Computed values

a-Ge$_{13}$S$_{31}$Se$_{56}$ by r2SCAN with HSE06's shift (remark: a learned potential made the glass; this method failed a lab check: Tauc gap, between like materials) → theoretical optical band gap (Tauc) 1.85 eV